Simulation summary

titanium platinum nickel silicide TiPt2NiSi4 (Pm), -2% (010) biaxial strain / PBEsol / density of electronic states g(E) within roughly 0.2 eV on either side of the Fermi level 0.552 states/eV per atom / strain energy 6.858 meV/atom / mean in-plane stress σ∥ (positive = tensile) -3.814 GPa
vanadium disulfide (P-3m1) / LDA+SOC / density of electronic states g(E) within roughly 0.2 eV on either side of the Fermi level 0.684 states/eV per atom / average band velocity magnitude at EF 3.443 10⁵ m/s